Simulation summary

BaRhSi (P213), -2% biaxial strain in the (110) plane | DFT (LDA) | DOS within ~0.4 eV of EF 0.694 states/eV per atom
NiPd2CuSn4 (C2/m) | DFT-r2SCAN | DOS within ~0.2 eV of EF 0.443 states/eV per atom
Sr5PbSe6 (P-31m), on the lattice of Sr5PbTe6 | DFT-HSE06 | computed direct gap Eg,dir 3.022 eV
ScCr2Ge2 (I4/mmm), -1% biaxial strain in the (001) plane | DFT-r2SCAN | cell parameter a 3.869 Å | c-axis lattice parameter 11.08 Å | crystal density 5.888 g/cm³ | average nearest-neighbor distance 2.551 Å | minimum first-shell distance around Sc 2.985 Å | maximum distance from Sc to its first-shell neighbors 3.380 Å
Ba5SrLa2Cd8 (I4/mmm) | DFT-PBEsol | cell volume per atom 33.2 Å³ per atom
Sn2Ge (Fm-3m) | DFT-HSE06 | computed bandgap energy 0.00 eV
ScHfFeGe2 (C2/m) | MACE-MPA-0 (machine-learned potential) | incompressibility 124 GPa
Ag2ZnSiS4 (I-4), -1.5% biaxial strain in the (001) plane | r2SCANh | computed bandgap energy 2.78 eV; vs measured: unstrained Ag2ZnSiS4 (Pc): optical gap 3.28 eV
Sc2VAsO8 (Amm2), on the lattice of Sc2NbVO8 | DFT-r2SCAN | computed direct gap Eg,dir 3.502 eV
Mn2PdNi6 (C2/m) | DFT-r2SCAN | average of the 12 shortest interatomic distances from the Pd site 2.596 Å
Ca3MgIn16 (Pm) | rMS-RPBEl | computed bandgap energy 0.00 eV
YGaAl2N4 (C2/m) | DFT-PBEsol | cell volume per atom 10.2 Å³ per atom